{"compound": "amorphous Al2O3 with 7.2 OH groups/nm²", "system": "N atom (in C16H41HfN4; bonded to 2 C and Hf; one of 3 alike) of reacted Hf(NEt2)4 (turned into C16H41HfN4 (with H from the slab, on O)), at a coverage of 0.45/nm²", "method": "r²SCAN ΔSCF on r²SCAN+rVV10 geometries", "remark": "its lab check passed, but had no case like this; one small patch, and a learned potential made the glass; the surface is metastable, as it has a lower form; other products may be lower", "EB(N 1s) (adsorbate-free surface E_vac = 0, calibrated to one experimental line) [eV]": 402.24}
{"compound": "elementary step *Al(CH3)3 + *RhCl(CO)2 → *Al(CH3)3Cl + *Rh(CO)2 on the Rh(100) surface", "method": "harmonic transition-state theory on rev-vdW-DF2", "remark": "this method missed its lab check on barriers; DFT didn't follow the whole path", "log10 of the forward rate constant in s⁻¹ at 200 °C, per site at unit coverages": 4.8, "log10 of the forward rate constant in s⁻¹ at 300 °C, per site at unit coverages": 6.7, "log10 of the forward rate constant in s⁻¹ at 400 °C, per site at unit coverages": 8.1, "lg(k_rev/s⁻¹) at 300 °C, site-normalised, unit coverages": 13.1}
{"compound": "the reaction Ni(acac)2* → Ni(acac)* + acac* on Ni/Si-terminated NiSi(111) precovered with 2.6 Si per nm²", "system": "1.54 nm² cell, acac: acetylacetonate", "method": "RPBE//rev-vdW-DF2", "remark": "DFT didn't follow the whole path; the top lies below the separated reactants or products", "transition-state level on the energy profile, with the gas-phase reactant as zero [eV]": 0.52}
{"compound": "the reaction Al(iPr-amd)Cl* → Al(iPr-amd)* + Cl* on Al/Cu-terminated η2-CuAl(001) (axes b < c < a)", "system": "iPr-amd: N,N'-diisopropylacetamidinate", "method": "r²SCAN+rVV10//rev-vdW-DF2", "remark": "the same calculation in rev-vdW-DF2 missed its lab check", "forward barrier Ea,fwd, referenced to the adsorbed reactant [eV]": 1.13}
{"compound": "amorphous Ga-Zn-O with Ga:Zn = 1:1", "system": "O atom (bonded to 2 Ga and 2 Zn; 3.03 Å from the defect) at an O vacancy holding one H (charge +1; as H on metal; the missing O was bonded to 1 Ga and 2 Zn; nearest metals Zn at 1.6 Å, Zn at 1.9 Å, Ga at 2.8 Å, Ga at 3.2 Å and Ga at 3.4 Å)", "method": "LAK on r²SCAN geometries", "remark": "such values missed their lab check; a learned potential made the glass; includes a lasting rearrangement of the glass; the sign means little, as η is near 1", "C_Q (e²qQ/h) of ¹⁷O [MHz]": 2.91}
{"compound": "wurtzite Zn0.67Mg0.33O(0001) film sandwiched between Al-terminated CoAl(001) electrodes under short-circuit conditions", "system": "8 cation planes thick, ordered alloy with zigzag chains of the rarer cation, CsCl-type CoAl strained to fit the film, single domain, planes counted from the interface that the polarization points away from", "method": "r²SCAN+rVV10", "remark": "not checked against measurements; an interface reacted", "out-of-plane polar cation–anion displacement in cation layer 7 [Å]": 0.58, "out-of-plane polar cation–anion displacement in cation layer 8 [Å]": -0.03}
{"compound": "free-standing (111) slab of monoclinic (P21/c) Hf0.5Zr0.5O2 with 5 cation layers", "system": "ordering: alternating Hf/Zr planes, surface substitution: O → 2 F, substitutions per face per cell: 4, cell area: 49 Å²", "method": "r²SCAN+rVV10", "remark": "the same calculation in HSE06 missed its lab check; the k-mesh can miss a band edge", "IP (bulk VBM, average of both sides) [eV]": 9.85}
{"compound": "surface reaction Al(CH3)3(a) → Al(CH3)2(a) + CH3(a) on Al-terminated Al3Ta(110) with Cl preadsorbed at 8.6 atoms nm⁻²", "system": "slab cell with a surface area of 1.4 nm²", "method": "optB88-vdW//rev-vdW-DF2", "remark": "the same calculation in rev-vdW-DF2 missed its lab check on clean surfaces' barriers; the surface itself rearranges; the layer rearranges into a lower form than its reference; the layer has a lower arrangement that the search missed; counts from the reactant's rearranged layer; the top may be too high, as its layer is in a higher form than the reactant's; may include a further rebuilding of the surface; only an estimate, as no saddle converged", "forward barrier Ea,fwd, referenced to the adsorbed reactant [eV]": 0.84}
{"compound": "amorphous Ga2O3 (a-Ga2O3)", "system": "O atom (bonded to 3 Ga; 2.07 Å from the defect) at an O vacancy (charge 0; the missing O was bonded to 3 Ga; nearest metals Ga at 2.1 Å, Ga at 2.1 Å, Ga at 2.3 Å, Ga at 3.0 Å and Ga at 3.2 Å)", "method": "DFT-r2SCAN", "remark": "such values missed their lab check; a learned potential made the glass", "C_Q (e²qQ/h) of ¹⁷O [MHz]": 4.69, "quadrupolar asymmetry parameter ηQ": 0.17}
{"compound": "hydroxylated α-cristobalite SiO2(101) with 4.9 single silanols per nm²", "system": "reaction O-Ni(dmamp)* + H2O → O-Ni(OH)* + Hdmamp (co-reactant's ligand exchange; following O-H* + Ni(dmamp)2 → O-Ni(dmamp)* + Hdmamp; the grafted Ni is bonded to one O and one OH of the surface; dmamp = 1-dimethylamino-2-methyl-2-propoxo), in-plane supercell area 1.63 nm²", "method": "r²SCAN+rVV10", "remark": "the reference surface isn't in its lowest form; the reference surface relaxed to a lower form", "Bader charge of the reacting Ni atom at the transition state [e]": 1.03, "Bader charge of the reacting N atom at the transition state [e]": -1.00, "Bader charge of the reacting H atom at the transition state [e]": 0.63}
{"compound": "Sr/Nb-codoped HfO2 in the antipolar Pbca phase, 6.25 cation% Sr and 12.5 cation% Nb", "system": "zero external stress, random alloy modelled by one Hf26Nb4Sr2O64 SQS", "method": "DFT (LDA)", "remark": "not checked against measurements", "minimum pseudocubic lattice parameter [Å]": 4.965, "intermediate axis length of the pseudocubic unit cell [Å]": 5.019, "longest pseudocubic lattice parameter [Å]": 5.193}
{"compound": "gaseous SnH3(hmds)", "system": "name: (bis(trimethylsilyl)amido)trihydridotin", "method": "ωB97X-D3(BJ)", "Sn Hirshfeld charge [e]": 0.46, "net Hirshfeld charge on each monatomic H ligand of the central Sn [e]": -0.08, "ligand charge (Hirshfeld), bis(trimethylsilyl)amide [e]": -0.19}